an isolated pair of neutral Si and Rh atoms, lowest electronic state found, spin-unrestricted / scalar-relativistic Hartree-Fock (remark: unlike r2SCAN's) / excess of α over β electrons at an interatomic distance of 0.6 Å 3
cobalt–indium neutral-atom pair in isolation, spin treatment: unrestricted, state: lowest found / scalar-relativistic CCSD(T) (remark: unlike r2SCAN's) / excess of α over β electrons at an interatomic distance of 1.3 Å 2 / excess of α over β electrons at an interatomic distance of 1.5 Å 0.00
an isolated pair of neutral Y and Tc atoms, lowest electronic state found, spin-unrestricted / scalar-relativistic r2SCAN / excess of α over β electrons at an interatomic distance of 0.3 Å 0.00 / excess of α over β electrons at an interatomic distance of 0.35 Å 2 / excess of α over β electrons at an interatomic distance of 0.6 Å 0.00 / excess of α over β electrons at an interatomic distance of 0.7 Å 0.00 / excess of α over β electrons at an interatomic distance of 0.8 Å 0.00 / excess of α over β electrons at an interatomic distance of 0.9 Å 0.00
carbon–ruthenium neutral-atom pair in isolation, spin treatment: unrestricted, state: lowest found / scalar-relativistic ωB97M-V (remark: unlike r2SCAN's) / excess of α over β electrons at an interatomic distance of 0.15 Å 0.00
zinc–osmium neutral-atom pair in isolation, spin treatment: unrestricted, state: lowest found / scalar-relativistic MP2 (remark: unlike r2SCAN's) / excess of α over β electrons at an interatomic distance of 1.4 Å 0.00 / excess of α over β electrons at an interatomic distance of 1.8 Å 2
hydrogen–argon neutral-atom pair in isolation, spin treatment: unrestricted, state: lowest found / scalar-relativistic r2SCAN / excess of α over β electrons at an interatomic distance of 1.2 Å 1 / excess of α over β electrons at an interatomic distance of 1.3 Å 1 / excess of α over β electrons at an interatomic distance of 1.4 Å 1 / excess of α over β electrons at an interatomic distance of 1.5 Å 1 / excess of α over β electrons at an interatomic distance of 1.6 Å 1 / excess of α over β electrons at an interatomic distance of 1.8 Å 1
neon–cobalt neutral-atom pair in isolation, spin treatment: unrestricted, state: lowest found / scalar-relativistic LDA (remark: unlike r2SCAN's) / excess of α over β electrons at an interatomic distance of 1.5 Å 1 / excess of α over β electrons at an interatomic distance of 1.6 Å 1
beryllium–copper neutral-atom pair in isolation, spin treatment: unrestricted, state: lowest found / scalar-relativistic r2SCAN / excess of α over β electrons at an interatomic distance of 0.35 Å 3 / excess of α over β electrons at an interatomic distance of 0.4 Å 3 / excess of α over β electrons at an interatomic distance of 0.45 Å 3 / excess of α over β electrons at an interatomic distance of 0.5 Å 3 / excess of α over β electrons at an interatomic distance of 0.6 Å 3 / excess of α over β electrons at an interatomic distance of 0.7 Å 1
pair of neutral Rh atoms in vacuum, spin treatment: unrestricted, state: lowest found / scalar-relativistic r2SCAN / excess of α over β electrons at an interatomic distance of 1.5 Å 2 / excess of α over β electrons at an interatomic distance of 1.6 Å 2 / excess of α over β electrons at an interatomic distance of 1.8 Å 2 / excess of α over β electrons at an interatomic distance of 2 Å 4 / excess of α over β electrons at an interatomic distance of 2.2 Å 4
argon–thallium neutral-atom pair in isolation, spin treatment: unrestricted, state: lowest found / scalar-relativistic r2SCAN / excess of α over β electrons at an interatomic distance of 0.3 Å 1 / excess of α over β electrons at an interatomic distance of 0.35 Å 1 / excess of α over β electrons at an interatomic distance of 0.4 Å 1 / excess of α over β electrons at an interatomic distance of 0.45 Å 1 / excess of α over β electrons at an interatomic distance of 0.5 Å 3 / excess of α over β electrons at an interatomic distance of 0.6 Å 3
copper–iridium neutral-atom pair in isolation, spin treatment: unrestricted, state: lowest found / scalar-relativistic r2SCAN / excess of α over β electrons at an interatomic distance of 0.8 Å 0.00 / excess of α over β electrons at an interatomic distance of 0.9 Å 0.00 / excess of α over β electrons at an interatomic distance of 1 Å 0.00 / excess of α over β electrons at an interatomic distance of 1.1 Å 0.00 / excess of α over β electrons at an interatomic distance of 1.2 Å 0.00 / excess of α over β electrons at an interatomic distance of 1.3 Å 0.00
vanadium–niobium neutral-atom pair in isolation, spin treatment: unrestricted, state: lowest found / scalar-relativistic Hartree-Fock (remark: unlike r2SCAN's) / excess of α over β electrons at an interatomic distance of 0.7 Å 2 / excess of α over β electrons at an interatomic distance of 0.8 Å 2 / excess of α over β electrons at an interatomic distance of 1.3 Å 2 / excess of α over β electrons at an interatomic distance of 1.4 Å 2 / excess of α over β electrons at an interatomic distance of 1.5 Å 0.00 / excess of α over β electrons at an interatomic distance of 1.6 Å 0.00
an isolated pair of neutral Kr and Ta atoms, lowest electronic state found, spin-unrestricted / scalar-relativistic LDA (remark: unlike r2SCAN's) / excess of α over β electrons at an interatomic distance of 2.2 Å 3 / excess of α over β electrons at an interatomic distance of 2.4 Å 3
barium–rhenium neutral-atom pair in isolation, spin treatment: unrestricted, state: lowest found / scalar-relativistic LDA (remark: unlike r2SCAN's) / excess of α over β electrons at an interatomic distance of 0.7 Å 1
neon–bismuth neutral-atom pair in isolation, spin treatment: unrestricted, state: lowest found / scalar-relativistic r2SCAN / excess of α over β electrons at an interatomic distance of 0.6 Å 1 / excess of α over β electrons at an interatomic distance of 0.7 Å 1 / excess of α over β electrons at an interatomic distance of 0.8 Å 1 / excess of α over β electrons at an interatomic distance of 0.9 Å 1 / excess of α over β electrons at an interatomic distance of 1 Å 1 / excess of α over β electrons at an interatomic distance of 1.1 Å 1
krypton–palladium neutral-atom pair in isolation, spin treatment: unrestricted, state: lowest found / scalar-relativistic Hartree-Fock (remark: unlike r2SCAN's) / excess of α over β electrons at an interatomic distance of 0.4 Å 2 / excess of α over β electrons at an interatomic distance of 0.6 Å 2 / excess of α over β electrons at an interatomic distance of 0.7 Å 2
boron–niobium neutral-atom pair in isolation, spin treatment: unrestricted, state: lowest found / scalar-relativistic MP2 (remark: unlike r2SCAN's) / excess of α over β electrons at an interatomic distance of 0.7 Å 2 / excess of α over β electrons at an interatomic distance of 0.8 Å 2 / excess of α over β electrons at an interatomic distance of 0.9 Å 2 / excess of α over β electrons at an interatomic distance of 1.2 Å 0.00 / excess of α over β electrons at an interatomic distance of 1.3 Å 0.00 / excess of α over β electrons at an interatomic distance of 1.4 Å 0.00
potassium–calcium neutral-atom pair in isolation, spin treatment: unrestricted, state: lowest found / scalar-relativistic Hartree-Fock (remark: unlike r2SCAN's) / excess of α over β electrons at an interatomic distance of 1 Å 5 / excess of α over β electrons at an interatomic distance of 1.1 Å 5
lanthanum–platinum neutral-atom pair in isolation, spin treatment: unrestricted, state: lowest found / scalar-relativistic r2SCAN / excess of α over β electrons at an interatomic distance of 1 Å 1 / excess of α over β electrons at an interatomic distance of 1.1 Å 1 / excess of α over β electrons at an interatomic distance of 1.2 Å 1 / excess of α over β electrons at an interatomic distance of 1.3 Å 1 / excess of α over β electrons at an interatomic distance of 1.4 Å 1 / excess of α over β electrons at an interatomic distance of 1.5 Å 1
carbon–thallium neutral-atom pair in isolation, spin treatment: unrestricted, state: lowest found / scalar-relativistic r2SCAN / excess of α over β electrons at an interatomic distance of 0.2 Å 1 / excess of α over β electrons at an interatomic distance of 0.25 Å 1 / excess of α over β electrons at an interatomic distance of 0.3 Å 1 / excess of α over β electrons at an interatomic distance of 0.35 Å 1 / excess of α over β electrons at an interatomic distance of 0.4 Å 1 / excess of α over β electrons at an interatomic distance of 0.45 Å 1
scandium–yttrium neutral-atom pair in isolation, spin treatment: unrestricted, state: lowest found / scalar-relativistic PBE0 (remark: unlike r2SCAN's) / excess of α over β electrons at an interatomic distance of 0.8 Å 0.00 / excess of α over β electrons at an interatomic distance of 2.2 Å 0.00
ruthenium–bismuth neutral-atom pair in isolation, spin treatment: unrestricted, state: lowest found / scalar-relativistic PBE0 (remark: unlike r2SCAN's) / excess of α over β electrons at an interatomic distance of 0.9 Å 1
antimony–xenon neutral-atom pair in isolation, spin treatment: unrestricted, state: lowest found / scalar-relativistic PBE0 (remark: unlike r2SCAN's) / excess of α over β electrons at an interatomic distance of 0.7 Å 3
aluminum–cesium neutral-atom pair in isolation, spin treatment: unrestricted, state: lowest found / scalar-relativistic CCSD(T) (remark: unlike r2SCAN's) / excess of α over β electrons at an interatomic distance of 0.8 Å 2 / excess of α over β electrons at an interatomic distance of 0.9 Å 2 / excess of α over β electrons at an interatomic distance of 1 Å 2